DFT results

[r2SCAN + T-matrix and Boltzmann transport] β-silicon carbide, tantalum at the carbon position, relaxed off-site Ta, interstitial–vacancy-like configuration, defect charge +3, excluding scattering by free electrons and holes (remark: this method missed its lab check on dopants that give free carriers; the defect's scattering is probably a little low; may not be converged in the phonon mesh; rough, as it's largely extrapolated to long waves): lattice thermal conductivity at 300 K (1e21 defects/cm³) = 34.0 W/(m K)